Computed values

Compound & Functional & Remark & Lattice thermal conductivity κ$_{L}$ at 300 K [W/m-K] \\
\hline
a-Co$_{0.84}$Hf$_{0.16}$ & r²SCAN & a learned potential made the glass; some cells are partly ordered; this method failed its lab check & 0.65 \\